First-principles data

Compound & Space group & Functional & Remark & Highest phonon wavenumber at q = 0 (without LO–TO splitting) [cm⁻¹] \\
\hline
YBiO$_4$ & #13 & r2SCANh & without LO-TO splitting & 664 \\